We ran r²SCAN on a vacancy–carbon defect pair (V_Al–C_N) in AlN (aluminum nitride) (in the q = -2 charge state) and found that its Bader charge of one N atom 4.1 Å from the defect center is -2.40 e. When the reaction HfCl4 → HfCl3* + Cl* at a full inhibitor layer of pentanenitrile (bound by BuCN → C5H8N* + ½ H2; 2.7 per nm²) on bare W(110) surface (1.48 nm² periodic slab, gas held at 10 Pa) is calculated with transition-state theory on optB88-vdW//r²SCAN+rVV10 (remark: not checked against measurements; from a constrained structure, not a true saddle; the top may be a constrained point on the way into the layer; with estimated vibrations), the Arrhenius activation energy Ea with the adsorbed state as initial state, T = 250 °C is 0.36 eV, the log10 of the forward rate constant from the adsorbed state (s⁻¹) at 250 °C is 8.6, the log kb (base 10, backward reaction, s⁻¹) at 250 °C is 8.2 and the log10(forward TOF / s⁻¹) at 250 °C, without the back reaction is -0.2. When the aqueous oxidation of the Si-H bond of Si(SiH3)(PH2)(OH)-H (a cluster model of silicon with phosphorus) by HO2⁻ (3 further explicit waters, etchant at 1 mol/L, multistep oxidation) is calculated with ωB97M-V/C-PCM//B3LYP-D4 (remark: this method missed its lab check; probably too high, as this functional overestimates saddles with a long O-O bond), the overall free-energy barrier ΔG‡ (25 °C, largest climb from the reactants or any earlier minimum) is 56.7 kJ/mol and the per-bond log10 TST rate (rate in s⁻¹) for 1 M etchant at T = 25 °C is 2.9. When the antiphase boundary on (110) in BAs [F-43m] (after sliding sideways from the ideal structure, with 2×10²⁰ free holes per cm³) is calculated with r²SCAN, the normal displacement across the fault (positive for expansion) is 0.005 Å. We ran rev-vdW-DF2 on an overlayer of CH₃C on Si-terminated C49-TiSi₂(021) (a < c < b setting) (surface cell area 1.36 nm²) (remark: not checked against measurements; the surface itself rearranges) and found that its mean formation energy per adsorbate at 8.8 per nm², against CH₄(g) and H₂(g) is 2.27 eV and its mean formation energy per adsorbate at 11.1 per nm², against CH₄(g) and H₂(g) is 2.61 eV. When Sn on Ga's site in zinc-blende GaSb [F-43m] (charge +1, no free-carrier scattering, 1e20 defects/cm³) is calculated with r²SCAN + T-matrix and Boltzmann transport (remark: this method missed its lab check on dopants that give free carriers; the defect's scattering is probably a little low), the phonon thermal conductivity at 200 K is 42.8 W m-1 K-1, the phonon thermal conductivity at 400 K is 21.5 W m-1 K-1 and the phonon thermal conductivity at 600 K is 13.8 W m-1 K-1. We ran r²SCAN on a Si dangling bond (backed by three Si) near the interface of Al2O3 on Si(001) (0.9 Å into the Si from interface 1, the upper (001) face of Si against Al2O3, total charge 0, reaction: Si-H + HF → Si-F + H2) (remark: one path at one site in one model; the bonds that change differ from those named; not checked against measurements) and found that its IS energy vs. isolated neutral passivated site + HF(g) is -0.34 eV, its TS energy vs. isolated neutral passivated site + HF(g) is 1.46 eV, its final-state energy relative to the isolated neutral passivated site and gas-phase HF is -0.38 eV and its ΔE of reaction, isolated reactants to isolated products is -0.91 eV. When an As dangling bond (backed by one Al, one Ga and one In) with added OH near the interface of Al2O3 on As-terminated In0.5Ga0.5As(001) (interface 2: In₀.₅Ga₀.₅As(001)/Al₂O₃, lower In₀.₅Ga₀.₅As face, As termination, 0.8 Å into In₀.₅Ga₀.₅As) is calculated with HSE06 (remark: one site in one model; a lower structure may be missing; the passivant also bonds to other atoms; the passivant doesn't stay bonded at the defect; the defect moves or rebonds away from this site; a nearby site is lower; a lower state of another sort isn't counted; this method missed its lab check), the E(0/-1) − EV, with EV of In₀.₅Ga₀.₅As is 0.14 eV. When the vacancy-mediated Al self-diffusion jump in hexagonal intermetallic Al₅W [P6₃22, #182] (2.74 Å hop from the 2d to the 6g Al sublattice, along (0, -0.33, 0.25) in crystal coordinates) is calculated with PBEsol + a wind-force scattering model (remark: the same calculation in r2SCAN missed its lab check; the calculated sign isn't robust; its sign is often wrong in transition metals), the wind effective valence times resistivity, K, with the current parallel to the atomic jump (negative sign for a wind force along the electron flow) is 0.000 μΩ·cm. We ran PBEsol on the noncentrosymmetric orthorhombic Pca2₁ polymorph of HfO₂ ((101)-oriented film, 0% biaxial strain) (remark: not checked against measurements) and found that its mean strain-clamped static permittivity, electronic plus ionic is 22.3, its through-thickness static dielectric constant at fixed strain is 21.1, its average high-frequency dielectric constant ε∞ is 5.14, its static dielectric constant along the long a axis at fixed strain is 19.9, its b-axis static k value at fixed strain is 24.7 and its ε33^S (static, polar axis c) is 22.2. When a free-standing 0.72 nm thick (010) film of PtSi [Pnma] (4 atomic layers) is calculated with PBEsol + non-self-consistent spin-orbit coupling on rescaled r²SCAN geometries, the electronic density of states at the Fermi energy, N(EF) is 0.412 states/(eV atom). When an aluminum interstitial defect (Alᵢ) in 4H-SiC [P6₃mc, #186] (at the global minimum of its migration energy profile) is calculated with r²SCAN (remark: a rival form or path lies close; not checked against measurements), the Ω_rel for q = +1 with EF at the valence-band maximum is 14.3 Å^3 and the relaxation volume for q = +1, EF at the CBM is 14.7 Å^3.